{"formula": "ordered Ga₀.₅Al₀.₅P₀.₇₅As₀.₂₅", "sg": "Pm", "case": "under uniaxial strain of +3.6% in the [100] direction", "xc": "GGA-PBEsol", "calculated smallest direct gap [eV]": 1.212}
{"formula": "Fe3Co4Pd5", "sg": "Pmmm", "case": "on the lattice of Fe3Co4Ni5", "xc": "optB86b-vdW", "magnetic moment [μB per atom]": 1.34}
{"formula": "Co2Fe3", "sg": "R-3m", "xc": "GGA-PBE", "density of states within about 0.2 eV of the Fermi level [states/eV per atom]": 1.089, "spin polarisation near the Fermi level [%]": -63.15, "largest spin moment on one atom [μB]": 2.565}
{"formula": "NbMoSe4", "sg": "P-6m2", "xc": "GFN1-xTB (tight binding)", "density of states within about 0.2 eV of the Fermi level [states/eV per atom]": 0.805}